According to DFT-LDA, the (11$\bar{2}$0) face of Cd$_2$SeTe in P3m1 (8.9 Å slab) has a computed E$_g$ (direct) of 1.411 eV.
According to r²SCAN, NiFeMn in P3m1 has an electronic density of states near the Fermi level (within about 0.2 eV) of 1.186 states/eV per atom and a mean Fermi velocity ⟨v$_F$⟩ of 2.943 10⁵ m/s.